{"formula": "Cs2RbRhF6", "sg": "R-3, No. 148", "case": "+0.75% [11-20]/[0001] shear strain", "xc": "r2SCAN", "remark": "doubtful: this method may have relaxed the cell to another structure than the given one", "energy relative to the unstrained cell [meV/atom]": 0.045, "shear stress [GPa]": 0.193}